compound & space group & case & theory & result \\
\hline
strontium magnesium aluminum nitride SrMg2Al2N4 & #83 & temperature: 300 & r²SCAN & highest principal lattice thermal conductivity (LTC) at room temperature from an r2SCAN phonon BTE calculation 15.51 W/mK; average LTC at room temperature excluding isotope scattering, from r2SCAN Boltzmann transport calculations 9.44 W/mK; four-phonon contribution to the total scattering rate of heat-carrying phonons at room temperature (BTE, r2SCAN) 8 %; cutoff MFP giving half of the total lattice thermal conductivity at room temperature by the BTE with the r2SCAN meta-GGA 12.3 nm \\
rock salt tin monophosphide & - & - & PBEsol & atomic volume 20.9 A^3/atom \\
CsZr2Se4 & P21/m & - & r2SCAN+rVV10 & majority-minus-minority spin polarisation of the current 0.0 %; rms Fermi velocity 4.45 10⁵ m/s; minimum plasma frequency over all directions 0.20 eV; ρλ product 36.5 10⁻¹⁶ Ω m²; ρλ along the best axis 23.2 10⁻¹⁶ Ω m²; largest principal value of the plasma frequency tensor 3.11 eV \\
gallium antimonate & #65 & - & DD-r2SCANH with spin-orbit coupling & smallest vertical gap relative to the band gap Eg, both from DD-r2SCANH 0.00 eV \\